[r2SCAN] rock-salt ZrN, (001)-oriented surface, thickness t = 11.4 Å: E_vac − EF = 2.16 eV; vs lab value: ZrN (Fm-3m): work function = 3.9 eV
[PBE] monoclinic Ca2HfZrTe6 in P21/c, no. 14 (remark: doubtful: the gap is so narrow that the bands may be inverted): average electron effective mass = 0.18 m0